First-principles data

| formula | symmetry | theory | average bond length from W to its 6 closest atoms [Å] |
|---|---|---|---|
| Hf2N5TiWZr | Imm2 | DFT-r2SCAN | 2.209 |